{"compound": "antipolar orthorhombic (Pbca) ZrO2", "system": "clamped to the polar phase's (001) plane at +2% biaxial strain, in its own lowest orientation", "method": "DFT (LDA)", "remark": "not checked against measurements", "shortest pseudocubic lattice parameter [Å]": 4.902, "intermediate pseudo-cubic cell parameter [Å]": 5.117, "largest pseudocubic lattice parameter [Å]": 5.318}
{"compound": "Hf0.5Zr0.5O2 in the tetragonal P42/nmc structure with Al replacing 6.25% of the cations, charge-balanced by vacancies on 1.56% of the O sites", "system": "clamped to the polar phase's (111) plane at +3% biaxial strain, in its own lowest orientation, one quasi-random Hf15Zr15Al2O63 cell", "method": "DFT-PBEsol", "remark": "not checked against measurements; the tetragonal cell is distorted, and is tetragonal only on average", "shortest pseudocubic lattice parameter [Å]": 5.085, "intermediate pseudo-cubic cell parameter [Å]": 5.096, "largest pseudocubic lattice parameter [Å]": 5.219}